ωB97X-D3(BJ) predicts that the transition state of the gas-phase ligand exchange TiCpCl3 + SiH3N(CH3)2 → Ti(N(CH3)2)CpCl2 + SiH3Cl (along the singlet reaction coordinate) has a Ti-Cl distance (breaking bond) of 2.87 Å, a Ti-Cl Mayer bond order (breaking bond) of 0.31, a Si-N distance (breaking bond) of 2.33 Å, a Si-N Mayer bond order (breaking bond) of 0.31, a Ti-N distance (forming bond) of 1.98 Å and a Ti-N Mayer bond order (forming bond) of 0.82.